Computed values

With r²SCAN+rVV10, we obtain for the reaction Ta-N + NH3 → Ta-NH2 + H-N of one molecule with one Ta-N bond in amorphous Ta3N5 network (at one 2.06 Å bond picked as typical, with the attacked Ta bonded to 5 N, and the leaving N to 4 Ta at angles of 100°, 112° and 134° to the bond, in the product) (remark: a learned potential made the glass; other bonds change too; the attacked bond doesn't fully break) a Bader charge on Ta at the site of attack of 2.60 e, a Bader charge on the leaving N atom of -1.53 e, a Bader effective charge of the N atom originating from the molecule of -1.48 e and a QTAIM charge of the transferred H atom of 0.38 e. Calculations on the reaction Ta-O + HCl → Ta-Cl + H-O of one molecule with one Ta-O bond in amorphous Ta2O5 (at one 1.92 Å bond picked for a low product, with the attacked Ta bonded to 5 O, and the leaving O to 2 Ta at an angle of 132° to the bond, before the molecule comes) with r²SCAN+rVV10 (remark: a learned potential made the glass) yield a Bader charge on Ta at the site of attack of 2.96 e and a Bader charge on the leaving O atom of -1.17 e.